Simulation summary

CoAs2O4 (P42/m)
functional: r2SCAN+U
one-dimensional rms displacement of Co atoms at 0 K: 0.042 Å
one-dimensional rms displacement of As atoms at 0 K: 0.040 Å
one-dimensional rms displacement of O atoms at 0 K: 0.060 Å

Zn7CaO8 (P3m1)
functional: r2SCAN meta-GGA
one-dimensional rms displacement of Ca atoms at 0 K: 0.052 Å
one-dimensional rms displacement of Zn atoms at 0 K: 0.043 Å
one-dimensional rms displacement of O atoms at 0 K: 0.056 Å

W2CuTmO8 (P2/c)
functional: r2SCAN meta-GGA
one-dimensional rms displacement of Tm atoms at 0 K: 0.033 Å
one-dimensional rms displacement of Cu atoms at 0 K: 0.053 Å
one-dimensional rms displacement of W atoms at 0 K: 0.029 Å
one-dimensional rms displacement of O atoms at 0 K: 0.057 Å

Al3Co2Mn (P4/mmm)
functional: r2SCAN meta-GGA
one-dimensional rms displacement of Mn atoms at 0 K: 0.040 Å
one-dimensional rms displacement of Co atoms at 0 K: 0.038 Å
one-dimensional rms displacement of Al atoms at 0 K: 0.046 Å

Bi2Ba2O2Se3 (C2/m)
functional: r2SCAN+rVV10
one-dimensional rms displacement of Ba atoms at 0 K: 0.039 Å
one-dimensional rms displacement of Bi atoms at 0 K: 0.035 Å
one-dimensional rms displacement of O atoms at 0 K: 0.061 Å
one-dimensional rms displacement of Se atoms at 0 K: 0.047 Å

ScSe2 (C2/m)
functional: r2SCAN meta-GGA
one-dimensional rms displacement of Sc atoms at 0 K: 0.048 Å
one-dimensional rms displacement of Se atoms at 0 K: 0.042 Å

Sc3AsTe3 (P63/m)
functional: r2SCAN+rVV10
one-dimensional rms displacement of Sc atoms at 0 K: 0.048 Å
one-dimensional rms displacement of As atoms at 0 K: 0.041 Å
one-dimensional rms displacement of Te atoms at 0 K: 0.039 Å

AlAu (Pnma)
functional: r2SCAN meta-GGA
one-dimensional rms displacement of Au atoms at 0 K: 0.035 Å
one-dimensional rms displacement of Al atoms at 0 K: 0.054 Å